Calculated properties

- Co4Cu (space group I4/mmm), neutral Cu vacancy, 25-atom cell, Cu-rich: OFR2 (remark: doubtful: it includes the strain energy of another functional's geometry) formation energy E_f 1.54 eV
- HfNi6Sb (space group P4/mmm), neutral Sb vacancy, 32-atom cell, from the pure elements: GGA-PBEsol formation energy E_f 2.60 eV
- monoclinic InGa7P5As3 (space group Pm, No. 6), neutral As-on-P antisite (As_P) (site 3 of 5), 32-atom cell, chemical potentials of the pure elements: r2SCAN+D4 formation energy E_f 0.12 eV
- rhombohedral CaAuBi (space group R-3m, No. 166), neutral Au-on-Bi antisite (Au_Bi), 24-atom cell, chemical potentials of the pure elements: rSCAN (remark: doubtful: it includes the strain energy of another functional's geometry) formation energy E_f 0.61 eV
- monoclinic Ba4AgGe (space group C2/c, No. 15), neutral Ge-on-Ag antisite (Ge_Ag), 24-atom cell, chemical potentials of the pure elements: HSE (remark: doubtful: it includes the strain energy of another functional's geometry) formation energy E_f -1.21 eV
- trigonal NaLiBe2As2 (space group P-3m1, No. 164), neutral As-on-Be antisite (As_Be), 54-atom cell, chemical potentials of the pure elements: r2SCAN+D3(BJ) (remark: doubtful) formation energy E_f 2.64 eV
- hexagonal LaIr6Sn4 (space group P-6m2, No. 187), neutral interstitial Ar atom (Ar_i), 33-atom cell, chemical potentials of the pure elements: r²SCAN formation energy E_f 7.38 eV
- layered LiMoO2 (space group R-3m, No. 166), neutral Li vacancy defect (Vac_Li), 28-atom cell, chemical potentials of the pure elements: r2SCAN+SOC (remark: doubtful: a reported test of magnetic order or of stability may not show what is said of it) formation energy E_f 1.70 eV